Calculated properties

We ran HSE06 on Mo₂Zn (101̄0) (P3̄m1, no. 164) (19.1 Å film) and found that its density of states within about 0.2 eV of the Fermi level is 0.425 states/eV per atom.
We ran vdW-DF-C09 on Ag₃Al₇ (C2/m, no. 12) and found that its density of states within about 0.2 eV of the Fermi level is 0.318 states/eV per atom.